DFT results

ZrSnO4 [Cmmm] / AMSET without the carriers' screening of phonons (r2SCAN's bands fitted to HSE06's, with spin-orbit coupling) / μe (AMSET, 900 K): 11 cm²/(V s) / AMSET-calculated power factor (PF) at 900 K, maximised over electron concentration: 2.4 μW/(cm K²) / AMSET thermopower at n = 10¹⁹ cm⁻³ and T = 900 K: -293 μV K⁻¹ / maximum figure of merit zT under electron doping at 900 K using an assumed lattice thermal conductivity: 0.18 / μe (AMSET, 900 K, second-best axis): 12 cm²/(V s) / 1/τ_POP (electrons, pure crystal, 900 K): 370.3 per ps
MgScAlO4 [R3m] / DFT (r2SCAN) / mass per unit volume: 3.54 g cm⁻³ / energy relative to competing phases: 54 meV atom⁻¹ / cohesive energy per atom: 6.33 eV/atom
NaAg4Ga2 [I4/mmm], (101) surface / DFT (r2SCAN) / work function φ: 3.46 eV
Li5Sn [P6/mmm] / DFT (r2SCAN) / mass per unit volume: 2.33 g cm⁻³ / energy relative to competing phases: 29 meV atom⁻¹ / cohesive energy per atom: 2.17 eV/atom / D(EF): 0.42 per eV per atom